First-principles data

SiO2(101) surface in the α-cristobalite phase with a silanol number of 4.9 OH/nm² (single silanols), etch step (*NH)SiF2(CH3) + HF(g) + NH3(g) → *NH2 + NH3(g) + SiF3(CH3)(g) (HF breaking the last Si-N back bond, with NH3 as the proton's relay), computational cell spanning 1.63 nm² in the surface plane by HSE06-D3(BJ)//r2SCAN+rVV10 with a CCSD(T) cluster correction (remark: r2SCAN+rVV10 missed its lab check on barriers; a lower path may exist; a proton is already shared or passed in the adsorbed state) => E_act (adsorbed reactants → TS) 0.58 eV